DFT results

Calculations on decomposition of adsorbed SiH<sub>2</sub>OH to adsorbed SiH<sub>2</sub> and adsorbed OH on the Ru(0001) surface with r2SCAN+rVV10//rev-vdW-DF2 (remark: the same calculation in rev-vdW-DF2 missed its lab check; a bond is so stretched that an adsorbate may be little more than its pieces; the barrier may be far too high, as the path may not begin at the reactant's lowest pose) yield a reaction barrier measured from the adsorbed reactant of 1.17 eV.
Calculations on the reaction MoCpN* → MoN* + (Cp)* on Mo(110) with RPBE//rev-vdW-DF2 yield a reaction barrier measured from the adsorbed reactant of 0.91 eV.
With rev-vdW-DF2, we obtain for C–F bond cleavage in chemisorbed CF, leaving C and F adatoms on Rh(211) (remark: this method missed its lab check) a reaction barrier measured from the adsorbed reactant of 0.73 eV.